First-principles data

1. Ti5C2N3 in Immm, -3% biaxial strain in the (001) plane: r2SCAN lattice constant a 2.929 Å, lattice constant b 4.140 Å, lattice constant c 15.37 Å, density 5.443 g/cm³, mean distance to the nearest neighbour 2.070 Å, shortest distance from Ti to its first shell of neighbours 2.070 Å
2. O4 Pt1 Sn1 in I41md: HSE06 lattice constant a 6.555 Å, lattice constant c 6.366 Å, density 9.172 g/cm³, mean distance to the nearest neighbour 2.001 Å